| Compound | Symmetry | Case | Functional | ⁶⁷Zn electric quadrupole coupling e²qQ/h [MHz] | Voronoi spin population of the atom [electrons] |
|---|---|---|---|---|---|
| wurtzite ZnO | P63mc | vacancy of O next to a vacancy of Zn, charge +2, spin 1, about Cs symmetry, nucleus: Zn with 4 O at 1.90 to 2.00 Å, 4.69 Å from the atom with the most spin | DD-PBE0 on HSE06 geometries | -14.7 | 0.002 |
| InGaZnO4 | P2/m | Ga on Zn's site next to Zn on Ga's site, Ga and Zn ordered in rows, charge +1, spin 1/2, about C1 symmetry, nucleus: Zn with 4 O at 1.93 to 2.05 Å, part of the defect, 2.49 Å from the atom with the most spin | r²SCAN on HSE06 geometries | 9.70 | 0.027 |